Task: estimate the PBEsol result for the (1 0 0) MgPbSe2 surface (C2/m) (16.2 Å film).
Answer: ionization energy 4.34 eV